Calculations on an H atom (neighbours Zn at 1.97 Å (which has 4 O); nearest O at 2.06 and 2.45 Å) with the most spin in its sphere at interstitial H (charge 0; as H on metal; nearest metals Zn at 2.0 Å, Ga at 2.5 Å, Zn at 2.6 Å, Ga at 2.8 Å and Ga at 3.2 Å) in a-InGaZnO4 with LAK on r2SCAN geometries (remark: a learned potential made the glass; the structure isn't a minimum in HSE06; this form is never the stable one in HSE06) yield a s-orbital spin population in the atom's PAW sphere of 0.295 electrons.